Simulation summary

Q: What does SevenNet-0 (machine-learned potential) give for FePb2 (P42/mnm) (remark: not the ground state; without LO-TO splitting)?
A: The top zone-centre optical mode is 208 cm-1.

Task: estimate the rVV10 result for Ge3SSe5 (P3m1) (cell parameters taken from Sn3SSe5).
Answer: lowest zone-center optical phonon frequency (negative if imaginary) -32.82 cm-1